DFT results

When a surface Hf atom (bonded to 6 O, and to N of the adsorbate; 1.8 Å below the adsorbate-free surface's top heavy atom) beside intact adsorbed MeNH2 on hydroxylated monoclinic HfO2(-111), with 2.3 terminal OH and 2.3 bridging OH per nm² (coverage 0.76 per nm²) is calculated with r2SCAN ΔSCF on r2SCAN+rVV10 geometries (remark: its lab check passed, but had no case like this; its calibration, in a metal, may not carry over; less sure for a transition metal in a compound), the Hf 4f7/2 BE (vs. E_vac of the adsorbate-free surface, one-point calibration to experiment) is 21.41 eV.